DFT results

Crystal & Method & Interlayer binding energy [meV/Å²] & Interlayer spacing [Å] & Interfacial dipole step ΔV [eV] \\
\hline
Mo₀.₇₅W₀.₂₅Se₂/PtSeS bilayer & r²SCAN+rVV10 & 16.22 & 3.399 & -0.142 \\
ZrSe2 on MoTe2 & r²SCAN+rVV10 & 15.95 & 3.609 & 0.202 \\
HfSeS on PdS2 & r²SCAN+rVV10 & 14.42 & 3.201 & 0.058 \\
MoSeS on MoTeSe & r²SCAN+rVV10 & 17.47 & 3.417 & 0.05 \\